## InTi5Se2S6 in C2/m, monoclinic
DFT-r2SCAN results
nearest-neighbour Ti–S distance: 2.39 angstrom
nearest-neighbour Ti–Se distance: 2.56 angstrom
nearest-neighbour In–Se distance: 3.30 angstrom

## TlBa2ReO6 in R-3, rhombohedral
DFT-r2SCAN results
nearest-neighbour Re–O distance: 1.88 angstrom
nearest-neighbour Ba–O distance: 2.64 angstrom
nearest-neighbour Tl–O distance: 2.69 angstrom

## FeTiF6 in P-1, triclinic
r²SCAN+U results
nearest-neighbour Ti–F distance: 1.87 angstrom
nearest-neighbour Fe–F distance: 2.02 angstrom

## Cs2MgZn2S4 in C2/m, monoclinic
r²SCAN+rVV10 results
nearest-neighbour Zn–S distance: 2.28 angstrom
nearest-neighbour Mg–S distance: 2.61 angstrom
nearest-neighbour Cs–S distance: 3.50 angstrom